First-principles data

At the r2SCAN on HSE06 geometries level, a N(O)-N(O) pair in α-quartz silica (charge +1, spin 1/2, about C1 symmetry, nucleus: Si with 3 O at 1.58 to 1.61 Å and 1 N at 1.81 Å, 1.81 Å from the atom with the most spin) (remark: the isotropic part lacks core polarization) shows an isotropic ²⁹Si hyperfine coupling a of 14.6 MHz and an axial ²⁹Si hyperfine coupling b (A∥ = a + 2b) of -0.64 MHz.
According to HSE06, the F(C) defect in 4H-silicon carbide (P63mc) (4H polytype, charge 0, spin 1/2, on the quasi-cubic site of C, about Cs symmetry, nucleus: Si with 4 C at 1.88 to 1.89 Å, 4.93 Å from the atom with the most spin, mean of 2 alike) (remark: the isotropic part lacks core polarization) has an isotropic ²⁹Si hyperfine coupling a of -21.3 MHz and an axial ²⁹Si hyperfine coupling b (A∥ = a + 2b) of -1.21 MHz.
According to HSE06, a S(Si)-Cl(i) pair in silicon (charge 0, spin 1/2, about Cs symmetry, nucleus: Si with 1 Cl at 2.09 Å and 3 Si at 2.32 to 2.34 Å, 4.77 Å from the atom with the most spin) (remark: the isotropic part lacks core polarization) has an isotropic ²⁹Si hyperfine coupling a of -15.7 MHz and an axial ²⁹Si hyperfine coupling b (A∥ = a + 2b) of -6.46 MHz.
According to DD-PBE0 on HSE06 geometries, interstitial H in zinc-blende SiGe (F-43m) (an ordered alloy, charge 0, spin 1/2, about C3v symmetry, nucleus: Si with 4 Ge at 2.40 to 2.42 Å, 2.41 Å from the atom with the most spin, mean of 3 alike) (remark: this charge is never the stable one; probably depends on the cell's size; sensitive to the k-mesh; the isotropic part lacks core polarization) has an isotropic ²⁹Si hyperfine coupling a of -0.94 MHz and an axial ²⁹Si hyperfine coupling b (A∥ = a + 2b) of -2.29 MHz.